Simulation summary

## tetragonal Al<sub>3</sub>Nb (I4/mmm), Y in solid solution, rich limits from the elemental reference phases or the onset of spontaneous vacancy formation, neglecting secondary compound phases
PBEsol on r2SCAN geometries results
remark: the same calculation in r2SCAN missed its lab check
equilibrium activation energy of diffusion by Al vacancies, from its most stable site (Nb-rich): 3.10 eV
equilibrium activation energy of diffusion by Al vacancies, from its most stable site (Al-rich): 5.90 eV

## rhombohedral AlLaO<sub>3</sub> (R-3c), Zr replacing La (Zr<sub>La</sub>)
DD-RSH-CAM results
distance from the Zr atom to its nearest neighbour, O (charge +1): 2.22 Å
displacement of the Zr atom from the lattice site (charge +1): 0.33 Å
distance from the Zr atom to its nearest neighbour, O (charge 0): 2.24 Å
displacement of the Zr atom from the lattice site (charge 0): 0.65 Å
distance from the Zr atom to its nearest neighbour, O (charge -1): 2.23 Å
displacement of the Zr atom from the lattice site (charge -1): 0.69 Å

## bixbyite In2O3 (Ia-3), Mo on In's site next to interstitial F, charge 0, spin 1, on the In site with 6 O at a mean 2.19 Å, about C1 symmetry, nucleus: In with 6 O at 2.13 to 2.23 Å, 3.4 Å from the atom with the most spin
r2SCAN on HSE06 geometries results
remark: the isotropic part lacks core polarization
isotropic ¹¹⁵In hyperfine coupling a: 114 MHz
axial ¹¹⁵In hyperfine coupling b (A∥ = a + 2b): 1.68 MHz

## gas-phase reaction Si(CH<sub>3</sub>)<sub>3</sub>(OCH<sub>3</sub>) + CH<sub>3</sub>OH → Si(CH<sub>3</sub>)<sub>2</sub>(OCH<sub>3</sub>)<sub>2</sub> + CH<sub>4</sub>
ωB97X-D3(BJ) results
Si-O distance (new bond in the first product): 1.65 Å
Si-O Mayer bond order (new bond in the first product): 1.15
Hirshfeld charge on the Si in the first product: 0.47 e
H-C distance (new bond in the second product): 1.10 Å
H-C Mayer bond order (new bond in the second product): 1.00

## aniline adsorbed on bare rutile GeO2(110), non-dissociative adsorption, θ = 0.93 nm⁻²
r2SCAN+rVV10 results
deformation energy of the surface: 0.56 eV
deformation energy of the adsorbate: 0.10 eV
interaction energy of the deformed adsorbate and surface: -2.88 eV
nonlocal dispersion term of the adsorption energy: -0.54 eV

## in-plane diffusion of N in the Σ = 7 (321)[-111] symmetric tilt grain boundary of Ir (fcc)
RPBE results
remark: the same calculation in r2SCAN missed its lab check
segregation energy from its most stable site in bulk Ir (negative if bound): -1.00 eV

## gaseous Te(tBu)Cl, name: (tert-butyl)chlorotellurium
ωB97M-V without VV10//ωB97X-D3(BJ) results
remark: not checked against measurements
mean static electronic polarizability: 15.8 Å³

## amorphous ternary oxide containing gallium and zinc in a mole ratio of 5 to 1, O atom (of those within 4 Å) whose 1s level changes most at an O vacancy (charge +2)
r2SCAN with half a core hole results
remark: such values missed their lab check; a learned potential made the glass; some sites include a lasting rearrangement of the glass
shift of the onset of the O K-edge absorption (relative to the same atom without the defect, mean over the 6 sites where it's bonded to 2 Ga and 1 Zn): -0.15 eV
shift of the onset of the O K-edge absorption (relative to the same atom without the defect, mean over the 20 sites where it's bonded to 3 Ga): 0.15 eV
shift of the onset of the O K-edge absorption (relative to the same atom without the defect, mean over the 5 sites where it's bonded to 3 Ga and 1 Zn): -0.02 eV
shift of the centroid of the O K-edge absorption (relative to the same atom without the defect, mean over 35 sites): -0.13 eV
shift of the centroid of the O K-edge absorption (relative to the same atom without the defect, lowest of 35 sites): -0.79 eV
shift of the centroid of the O K-edge absorption (relative to the same atom without the defect, highest of 35 sites): 0.62 eV

## AlN, Y replacing Al (Y<sub>Al</sub>), charge +1, spin 1/2, about Cs symmetry, nucleus: Y with 5 N at 2.14 to 2.84 Å, part of the defect, 2.21 Å from the atom with the most spin
r2SCAN on HSE06 geometries results
net spin on the atom (in its Voronoi cell): 0.049 electrons

## the gas-phase protolysis Sc(Me-amd)Cp2 + HCOOH → Sc(Me-amd)(HCOO)Cp + CpH, Me-amd: N,N'-dimethylacetamidinate
ωB97M-V//ωB97X-D3(BJ) results
Eckart tunneling factor at the highest transition state (100 °C): 3.4
Eckart tunneling factor at the highest transition state (200 °C): 2.1
Eckart tunneling factor at the highest transition state (300 °C): 1.7
Eckart tunneling factor at the highest transition state (400 °C): 1.5

## non-crystalline In–Ga–Zn oxide with [In]:[Ga]:[Zn] = 2:3:1, O atom (bonded to 1 In, 2 Ga and 1 Zn at 1.95 to 2.28 Å), pristine, quenched model 4
r2SCAN with semicore states results
remark: such values missed their lab check; a learned potential made the glass
quadrupole coupling C_Q of ¹⁷O: -1.80 MHz

## amorphous ternary oxide containing gallium and zinc in a mole ratio of 2 to 1, O atom (bonded to 2 Ga and 1 Zn; 2.83 Å from the defect) at interstitial H (charge -1; as H on metal; nearest metals Ga at 1.7 Å, Ga at 1.8 Å, Zn at 2.7 Å, Zn at 3.0 Å and Ga at 3.1 Å)
HSE06 on r2SCAN geometries results
remark: such values missed their lab check; a learned potential made the glass; usually not the lowest form at this charge
quadrupole coupling C_Q of ¹⁷O: 5.61 MHz